First-principles data

According to WC, RuNi (P4/mmm) has an average volume per atom of 12 Å³/atom.

According to PET-OMat-S (machine-learned potential), HfB12 (Fm-3m) has an average volume per atom of 8 Å³/atom.

According to PBE, monoclinic CoNi4Si10 (C2/m) (-0.5% biaxial strain parallel to (001)) has an average volume per atom of 13 Å³/atom.

According to PET-MAD-S 1.6 (machine-learned potential), In2AlBi3 (P3m1) has an average volume per atom of 36 Å³/atom.

At the PBEsol level, orthorhombic W2TeMoO12 (Pmmm) shows an average volume per atom of 14 Å³/atom.

According to PBEsol, monoclinic InGaAlN3 (Cm) (Cm ordering, 57% unlike pairs) has an average volume per atom of 12 Å³/atom.

According to PBE, orthorhombic Y3Ni4Sn2Ge2 (Immm) has an average volume per atom of 18 Å³/atom.

According to PBE, rhombohedral MgSiAs2 (magnesium silicon arsenide) (R-3m) has an average volume per atom of 19 Å³/atom.